Q: What does r²SCAN with HSE06 band edges give for a substitutional Fe impurity at the Y site in YAl3N4 (space group #8) (chemically ordered alloy, elemental reservoirs (Δμ_i = 0 for all species)) (remark: not checked against measurements)?
A: The formation energy for E_F in the middle of the band gap is 1.88 eV and the thermodynamically stable charge state at E_F = E_VBM + E_g/2 is 0.00 e.

Q: What does r²SCAN+rVV10 give for the reaction Cl(surface) + HF(g) → F(surface) + HCl(g) on Si0.5Ge0.5(100)-(2×1), with one Cl on each dimer atom, after replacing 3.3 Cl per nm² by F (lateral cell area of 1.23 nm²) (remark: this method missed its lab check on metals; one random arrangement of the alloy)?
A: The ΔE_r averaged over coverage from 0 to this value is -0.17 eV and the incremental reaction energy, averaged from 1.6 per nm² up to this coverage is -0.17 eV.

Task: estimate the ωB97M-V//ωB97X-D3(BJ) result for the gas-phase dissociative ionization e⁻ + AlH(SMe) → Al(SMe)⁺ + H + 2 e⁻ (remark: not checked against measurements).
Answer: thermodynamic threshold energy at 0 K 9.89 eV

Task: estimate the PBE0-D3(BJ)/SMD//B3LYP-D4 result for attack by HF(aq) on the SiON model cluster Si(OSiH3)(NH2)2-NHSiH3 with rupture of the Si–N bond (3 added explicit waters, c(etchant) = 1 mol/L, along the associative path) (remark: this method missed its lab check).
Answer: ΔG(isolated reactants → H-transfer TS4) at 25 °C -15.2 kJ mol⁻¹, G(INT4, adduct) − G(separated reactants) at 25 °C -16.0 kJ mol⁻¹, ΔG of TS5 (Si–N cleavage) vs. separated reactants at 25 °C -9.9 kJ mol⁻¹ and Gibbs energy ΔG of the post-reactive complex relative to the reactants at infinite separation (25 °C) -84.6 kJ mol⁻¹

Q: What does r²SCAN give for an O atom (bonded to 3 In and 1 Zn; to 3 In without the defect; 3.63 Å from the defect) at an O vacancy holding one H (charge +1; as H on metal; the missing O was bonded to 2 In, 1 Ga and 1 Zn; nearest metals Ga at 2.0 Å, In at 2.3 Å, In at 2.5 Å, Zn at 2.5 Å and In at 3.4 Å) in amorphous 5:1:3 indium-gallium-zinc oxide (remark: not checked against measurements; a learned potential made the glass; without the cell's charged background, about 0.2 eV higher per unit of positive charge; with the core hole its sign may differ)?
A: The initial-state chemical shift of the O 1s binding energy from its mean in the defect-free film is -0.53 eV and the defect-induced initial-state shift in the O 1s binding energy of the same atom is 0.27 eV.

Q: What does transition-state theory on rev-vdW-DF2//r²SCAN+rVV10 give for 1-hexyne adsorbed on bare Cu(111) (0.88 nm² cell) (remark: this method missed its lab check on desorption)?
A: The E_a(molecular desorption, 250 °C) in the Arrhenius rate law is 1.51 eV, the log10[k_des,mol (s⁻¹)] at 150 °C is 0.9, the log10[k_des,mol (s⁻¹)] at 250 °C is 4.4, the log10[k_des,mol (s⁻¹)] at 350 °C is 6.7 and the log10[k_des,mol (s⁻¹)] at 450 °C is 8.4.

Q: What does r²SCAN give for Zn at the Σ5 symmetric tilt grain boundary with [001] tilt axis and (310) GB plane in bcc Mo (one segregated atom for every 0.78 nm² of boundary) (remark: not checked against measurements)?
A: The free-surface segregation energy, ΔE_seg^FS, relative to substitutional solute in bulk Mo, for the lowest-energy site on either fracture surface (negative = segregation favored) is -1.75 eV.

Task: estimate the r²SCAN+rVV10 result for Zr(NMe2)4 adsorbed on amorphous Al2O3 with 7.2 OH per nm² (coverage 0.45 × 10¹⁴ cm⁻², molecular state) (remark: one small patch, and a learned potential made the glass; the surface is metastable, as it has a lower form; at best metastable, as a reacted form is lower in r2SCAN+rVV10).
Answer: surface deformation energy 1.02 eV, molecular deformation energy on adsorption 1.24 eV, interaction energy between the deformed adsorbate and the deformed surface -4.38 eV and nonlocal dispersion contribution to the adsorption energy -0.82 eV

Task: estimate the rev-vdW-DF2 result for the reaction SiF3I* → SiF3* + I* on Ni/Si-terminated NiSi(010) (axes b < a < c) (remark: not checked against measurements).
Answer: ΔE_rxn (species adsorbed separately) -1.27 eV

Task: estimate the r²SCAN result for an O atom (bonded to 1 Ga and 2 Zn; 3.59 Å from the defect) at an O vacancy holding one H (charge +1; as H on metal; the missing O was bonded to 1 In and 3 Zn; nearest metals Zn at 1.7 Å, Zn at 1.9 Å, In at 2.2 Å, Zn at 2.5 Å and Ga at 3.6 Å) in amorphous 1:1:4 indium-gallium-zinc oxide (remark: such values missed their lab check; a learned potential made the glass; the sign means little, as η is near 1).
Answer: C_Q(¹⁷O) -4.71 MHz and EFG asymmetry parameter η 1

Q: What does r²SCAN-D4//ωB97X-D3(BJ) give for the gas-phase ion-pair formation e⁻ + GaHEt2 → GaHEt⁺ + C2H5⁻ + e⁻ (remark: not checked against measurements)?
A: The thermodynamic threshold energy at 0 K is 9.59 eV.

Q: What does r²SCAN give for an O atom (bonded to 2 In, 1 Ga and 1 Zn; 1.93 Å from the defect) at interstitial H (charge -1; as a hydroxyl; nearest metals Zn at 2.3 Å, In at 2.6 Å, In at 2.7 Å, In at 2.8 Å and Ga at 2.9 Å) in amorphous InGaZnO4 of low density (4.75 g/cm³) (remark: such values missed their lab check; a learned potential made the glass; metals trap two of the electrons, and in HSE06 such forms are almost never as stable as charge +1; includes a lasting rearrangement of the glass)?
A: The C_Q(¹⁷O) is 2.64 MHz and the EFG asymmetry parameter η is 0.70.

Q: What does RPBE ΔSCF on r²SCAN+rVV10 geometries give for an O atom (bonded to H and C) of gaseous 2,2,2-trifluoroethanol (CF3CH2OH) (one molecule in free space)?
A: The O 1s binding energy (referenced to the vacuum level, calibrated to one measured line) is 539.77 eV and the ΔBE(O 1s) vs. gas-phase H2O (reference O bonded to 2 H) is -0.13 eV.

Q: What does GGA-PBEsol give for RhBi2 (space group #2) (structure optimized with r2SCAN, axes chosen so that c > b > a) (remark: without dispersion, so weakly bound layers or chains may lie too far apart)?
A: The ⟨v_F⟩ is 4.81 ×10⁵ m/s.

Task: estimate the PBEsol on r²SCAN+rVV10 geometries result for the rutile modification of TiO2 (C2 phase, (111) thin film with +2% in-plane biaxial strain, axes as in undistorted rutile, a ≤ b) (remark: this method missed its lab check; functionals give different space groups).
Answer: optical relative permittivity parallel to a 7.00, ε_∞ along b 7.00 and ε_∞ (E ∥ c) 8.70

Q: What does ωB97X-D3(BJ) give for an intermediate complex in the ligand exchange TiCl4 + AlH3 → TiHCl3 + AlH2Cl in the gas phase (singlet state, after bond formation but before bond cleavage)?
A: The ΔS(298 K, 1 bar) relative to separated reactants is -132.1 J/(mol K), the r_Ti–Al (extra reactant–reactant bond) is 3.01 Å, the Mayer bond order of the additional Ti–Al bond between the two reactants is 0.23 and the Hirshfeld partial charge summed over the first reactant's atoms is 0.04 e.

Task: estimate the r²SCAN result for a substitutional Ga impurity at the Al site in zinc-blende AlAs (space group #216) (neutral charge state).
Answer: distance of the gallium atom from its nominal lattice position 0.00 Å

Task: estimate the RPBE//rev-vdW-DF2 result for scission of surface-bound CH3N(C)CH3 into surface-bound N(CH3)2 and a carbon adatom on the Al/Ni termination of NiAl(110).
Answer: forward barrier E_a,fwd, referenced to the adsorbed reactant 1.09 eV

Q: What does PBE0-D3(BJ)//ωB97X-D3(BJ) give for dissociative electron ionisation of an isolated MgH(NH2) molecule giving neutral Mg(NH2), H⁺ and 2 outgoing electrons (remark: not checked against measurements)?
A: The thermodynamic threshold energy at 0 K is 16.44 eV.

Q: What does optB88-vdW//r²SCAN+rVV10 give for the reaction [C5H7O2]* + MoCl5 → Cl* + [C5H7O2]MoCl4* at a full inhibitor layer of acetylacetone (enol) (bound by Hacac + OH* → C5H7O2* + H2O; 3.0 per nm²), less one molecule per cell, on hydroxylated m-ZrO2(-111) surface (4.5 bridging OH/nm²) (lateral cell area: 1.33 nm²) (remark: not checked against measurements; other bonds change too; the reference layer relaxed to a lower form)?
A: The E(adsorbed products) − E(separated reactants) is -0.20 eV.

Q: What does PBE0-D3(BJ)/SMD//B3LYP-D4 with no outer waters give for the aqueous conversion of [In(C4H5NO4)(H2O)3]⁺ (octahedral, singlet, ligand bound by 1 amine N and 2 carboxyl O) to [In(C4H6NO4)(OH)(H2O)4]⁺ (octahedral, singlet, ligand bound by 1 carboxyl O, protonated at amine N) (balanced by liquid water; ligand, in any protonation state: L-aspartate) (remark: not checked against measurements)?
A: The standard-state Gibbs free energy change (25 °C) is 8.9 kJ mol⁻¹.

Task: estimate the r²SCAN+rVV10 result for a C atom (bonded to N and C) of gaseous acetonitrile (MeCN) (isolated molecule).
Answer: length of the C–N bond 1.15 Å and d(C–C) 1.45 Å

Q: What does HSE give for Zn in an interstitial position in 2H-MoSe2 (remark: a further charge may be stable; a lower state may be missing; this method missed its lab check)?
A: The maximum stable charge state is 2 e and the q_min (lowest stable charge state) is 0.00 e.

Q: What does rev-vdW-DF2 give for atomic H coadsorbed with acetylacetonate on Ir(111) (acac preadsorbed at 3.1 per nm²) (1.61 nm² cell, acac: acetylacetonate) (remark: this method missed its lab check on clean surfaces; the layer rearranges into a lower form than its reference; the search may have missed a lower arrangement of the layer; the clean surface's cell may differ in width)?
A: The ΔΔE_ads vs. clean surface (positive = weaker binding) is 0.16 eV.